Computed values

Calculations on Ag2GeSiTe4 (space group Fmm2, no. 42) with HSE06 hybrid DFT yield a volume per atom of 30.9 Å³ per atom.